Within MACE-MPA-0 (machine-learned potential), CuCd₂As₂O₈ [P-1] is found to have a bulk modulus K of 57 GPa.

Within PBEsol, MgPd5 [Cmmm] is found to have a bulk modulus K of 168 GPa.

InGaSe2 [Pmn21] was studied in LDA, where its bulk modulus K equals 41 GPa.

Within PBEsol, CaBiTe₃ [C2/m] is found to have a bulk modulus K of 28 GPa.

Zr2TaNbO8F2 [P2] was studied in PBEsol, where its bulk modulus K equals 158 GPa.

Within PBEsol, MgHg2ZnTe4 [I-42m] is found to have a bulk modulus K of 42 GPa.

Within PET-MAD-S 1.6 (machine-learned potential), Cu2Al2TeSeS2 [P1] is found to have a bulk modulus K of 69 GPa.

Within PET-OMAD-S (machine-learned potential), MgCu₂SiTe₄ [I-42m] is found to have a bulk modulus K of 51 GPa.